When Pt(MeCp)Me3 adsorbed on bare anatase TiO2(101) (coverage 0.86 per nm², intact) is calculated with r2SCAN+rVV10, the adsorption-induced deformation energy of the surface is 0.07 eV, the adsorbate deformation energy is 0.04 eV, the interaction energy (E_int) of the distorted fragments, adsorbate and surface is -0.99 eV and the nonlocal dispersion component of E_ads is -0.53 eV.